First-principles data

wurtzite AlN with Mg on 8.33% of the cation sites and Si on 8.33% of the cation sites, stress-free, one quasi-random Al40Mg4Si4N48 cell
functional: DFT (LDA)
longitudinal sound speed along c at open circuit: 10.73 km/s

thermal ALD of NiSi2 on Si-terminated NiSi2(111) from NiCp2, then SiH4, then H2, doses: 10 Pa for 2 s then 100 Pa for 10 s then 100 Pa for 10 s, with 5 s purges
functional: a mean-field microkinetic model on rev-vdW-DF2 (worse than guessing on published processes)
remark: this model missed its lab check; growth from the precursor alone may be false; the model has no sink for the precursor's carbon, so any that stays limits growth; self-limited growth, off the film's composition
net Ni growth per cycle (300 °C): 3.1 atoms/nm²
net Si growth per cycle (300 °C): 1.8 atoms/nm²

amorphous multicomponent oxide with In, Ga and Zn cations in a mole ratio of 2:1:1, O atom (neighbours Ga at 1.83 Å (which has 4 O), Zn at 2.01 Å (4 O), In at 2.16 Å (6 O), In at 2.51 Å (6 O); 3.5 Å from the defect) at an O vacancy holding one H (charge -1; as H on metal; the missing O was bonded to 3 In and 1 Zn; nearest metals In at 2.0 Å, In at 2.1 Å, Zn at 2.3 Å, In at 2.5 Å and Zn at 3.3 Å)
functional: DFT (r2SCAN)
remark: not checked against measurements; a learned potential made the glass; it may ionize in a larger cell; metals trap two of the electrons, and in HSE06 such forms are almost never as stable as charge +1; includes a lasting rearrangement of the glass; without the cell's charged background, about 0.2 eV higher per unit of positive charge; with the core hole its sign may differ
initial-state O 1s binding-energy shift (relative to its element's mean in the defect-free film): 0.20 eV
initial-state O 1s binding-energy shift (relative to the same atom without the defect): -0.53 eV

a-InGaZnO4 at a low density of 5.24 g/cm³, O atom (bonded to 3 Ga at 1.87 to 1.91 Å), defect-free, quenched sample 4
functional: r2SCAN with semicore states
remark: such values missed their lab check; a learned potential made the glass
quadrupole coupling C_Q of ¹⁷O: 5.70 MHz

NiAl (space group Pm-3m), interstitial O
functional: RPBE + defect scattering theory
remark: not checked against measurements
residual resistivity in the dilute limit: 11.0 μΩ cm per at.%

hafnon (hafnium orthosilicate), missing Si atom (VSi), charge -1, spin 1/2, about C1 symmetry, nucleus: Hf with 8 O at 1.95 to 2.36 Å, 4.26 Å from the atom with the most spin
functional: DD-PBE0 on HSE06 geometries
net spin on the atom (in its Voronoi cell): 0.002 electrons

one Mn adatom on freestanding monolayer h-BN with a single V_B, in-plane lattice expanded by 6% biaxially
functional: rev-vdW-DF2 on r2SCAN+rVV10 geometries
remark: the same calculation in r2SCAN+rVV10 missed its lab check
binding energy (at its deepest site, against the free atom, positive if bound): 8.81 eV
energy relative to the free atom (at the transition state for passing through): -8.79 eV

a C dangling bond (backed by three Si) near the interface of SiO2 on the polar faces of 4H-SiC, 0.8 Å into the 4H-SiC from interface 2, the C face, (000-1), of 4H-SiC against SiO2, total charge +1, reaction: among the atoms of C-H + H in a bond of the channel, a step that breaks C-H and Si-H and forms C-H and C-Si
functional: DFT (r2SCAN)
remark: one path at one site in one model; a more direct path may be much lower; the products have a lower arrangement; the same calculation in HSE06 missed its lab check
reverse barrier: 0.85 eV

elementary step CH2CC* + O* → CHCC* + OH* on Ru(0001)
functional: r2SCAN+rVV10//rev-vdW-DF2
remark: the same calculation in rev-vdW-DF2 missed its lab check
activation barrier from the separately adsorbed reactants: 1.89 eV

V_O defect in amorphous Ga-Zn oxide, Ga/Zn = 2/1, 168-atom sample no. 5
functional: DD-PBE0
remark: a learned potential made the glass; not checked against measurements; corrected for the glass's own relaxation
transition level below conduction band (+2/0, between each charge's most stable site): 0.76 eV

bare Mo(110), MoCl5 adsorbed on a full inhibitor layer of benzenethiol (bound by PhSH → C6H5* + S* + ½ H2; 2.0 per nm²), less one molecule per cell,, 1.54 nm² cell
functional: rev-vdW-DF2//r2SCAN+rVV10
remark: not checked against measurements
molecular adsorption energy (negative if bound): -6.26 eV

H + TaI5 → HI + TaI4 (abstraction, gas phase)
functional: transition-state theory with Eckart tunneling on r2SCAN-D4//ωB97X-D3(BJ)
remark: not checked against measurements; strong spin-orbit coupling is left out
log10 of the rate constant in cm³ molecule⁻¹ s⁻¹ (100 °C, high-pressure limit): -8.7
log10 of the rate constant in cm³ molecule⁻¹ s⁻¹ (200 °C, high-pressure limit): -8.7
log10 of the rate constant in cm³ molecule⁻¹ s⁻¹ (300 °C, high-pressure limit): -8.8
log10 of the rate constant in cm³ molecule⁻¹ s⁻¹ (400 °C, high-pressure limit): -8.8

low quartz (silicon dioxide), Sn–vacancy defect pair (SnSi–VO), charge +1, spin 1/2, about C1 symmetry, nucleus: Si with 4 O at 1.60 to 1.62 Å, 3.29 Å from the atom with the most spin
functional: DD-PBE0 on HSE06 geometries
remark: this charge is never the stable one
net spin on the atom (in its Voronoi cell): 0.005 electrons

Si0.5Ge0.5(100) (2×1) reconstruction with one Cl on each atom of the dimers, etch step (*Si)SiCl3 + HCl(g) → *SiH + SiCl4(g) (HCl breaking the last Si-Si back bond; once the site has reacted with 2 HCl), 1.22 nm² cell
functional: r2SCAN+rVV10
remark: includes the strain of a crowded layer; one random arrangement of the alloy
zero-point correction to the activation barrier (from the adsorbed state): -0.08 eV
zero-point correction to the transition-state energy (relative to the separated reactants): -0.05 eV
zero-point correction to the adsorption energy before reaction: 0.03 eV
zero-point correction to the reaction energy (from the separated reactants to the separated products): 0.05 eV

gas-phase reaction SiMe3(CF3) → SiMe2(CF3) + Me
functional: r2SCAN-D4//PBE0-D3(BJ)
bond dissociation enthalpy at 298 K: 362.7 kJ/mol

amorphous HfO2 at a coverage of 6.7 OH/nm² after conversion of one O-H* site to O-Ru(EtCp)* by Ru(EtCp)₂ with release of EtCpH, reaction Ru(EtCp)* + H2 → RuH* + EtCpH, 1.19 nm² cell
functional: rev-vdW-DF2//r2SCAN+rVV10
remark: not checked against measurements; from a constrained structure, not a true saddle; one patch of a glass that a learned potential made
transition-state energy (relative to the separated reactants): 0.90 eV

electron-induced loss of a singly charged chlorine cation from gas-phase NbCl4 leaving neutral NbCl3 and 2 free electrons
functional: ωB97M-V//ωB97X-D3(BJ)
remark: not checked against measurements
thermochemical threshold energy at 0 K: 17.04 eV

one Hf atom on free-standing graphene with a divacancy whose 4 rim atoms are replaced by N and O in turn
functional: HSE06+rVV10 on r2SCAN+rVV10 geometries
remark: the same calculation in r2SCAN+rVV10 missed its lab check
binding energy (at its deepest site, against the free atom, positive if bound): 7.83 eV
energy relative to the free atom (at the transition state for passing through): -4.90 eV
energy relative to an adatom on the pristine sheet (at its deepest site): -6.20 eV
energy relative to an adatom on the pristine sheet (at the transition state for passing through): -3.27 eV

clean In2O3(111) (bixbyite, space group Ia-3), C atom (in C5H7O2; bonded to O and 2 C; one of 2 alike) of reacted acetylacetone (enol) (split into C5H7O2 (on In) and H (on O)), coverage 0.56 per nm²
functional: r2SCAN on r2SCAN+rVV10 geometries
remark: other products may be lower; less sure, as electrons probably drifted into a level that the hole pulls down
Bader charge of C (with the core hole, counting its charge): -0.36 e
adsorbate's gain of Bader electrons with the core hole (which overstates the charge transfer): 0.27

vapor-phase elimination of atomic Cl from WFCl2 to give WFCl
functional: r2SCAN-D4//ωB97X-D3(BJ)
remark: not checked against measurements; includes a large, rough spin-orbit shift; a ground state's spin is unsure
bond dissociation energy at 0 K: 4.70 eV

the gas-phase dissociative electron attachment e⁻ + MoCl4(NCMe)2 → MoCl3(NCMe)2 + Cl⁻, NCMe: acetonitrile
functional: ωB97M-V//ωB97X-D3(BJ)
remark: not checked against measurements
thermochemical threshold energy at 0 K: -0.81 eV

L21 InPd2Y, r2SCAN structure
functional: hybrid DFT (HSE06)
remark: the lattice has imaginary phonons at 295 K in one or more functionals
mean Fermi velocity: 8.55 ×10⁵ m/s

germanium, Ru on a lattice site (RuGe), net spin 0 μB at charge 0 and 1 μB at charge -1
functional: HISS + one-dimensional multiphonon theory with HSE06 coupling
remark: the carrier changes its orbital on the way; from an extrapolated curve; such values missed their lab check badly, and real capture can be far faster
direct multiphonon capture cross-section at 300 K (electron capture at charge 0): 8.6e-15 cm²

TiN (space group Fm-3m), (111) surface, 17.1 Å slab, relaxed in the 1×1 cell, cut between atomic planes 1.22 Å apart, with N outermost on one side and Ti on the other, on the side cut with N outermost, for the outermost N atom
functional: DFT (r2SCAN)
remark: r2SCAN probably overstates the clean faces' magnetism
outward displacement from the bulk site: -0.23 Å
lateral displacement from the bulk site: 0.00 Å
Bader charge: -1.34 e
shortest N-Ti distance: 1.887 Å
atomic magnetic moment: 0.00 μB